DFT-r2SCAN run on amorphous InGaZnO4 of low density (5.24 g/cm³), H atom (neighbours Zn at 1.65 Å (which has 3 O), In at 1.83 Å (4 O); nearest O at 2.75 and 2.96 Å) at an O vacancy holding one H (charge +1; as H on metal; the missing O was bonded to 2 In and 2 Zn; nearest metals Zn at 1.7 Å, In at 2.3 Å, Zn at 2.4 Å, In at 2.8 Å and Zn at 4.3 Å) (remark: such values missed their lab check, which had only other elements; a learned potential made the glass; includes a lasting rearrangement of the glass) finished: quadrupole coupling C_Q of ²H = 0.073 MHz, field-gradient asymmetry η = 0.26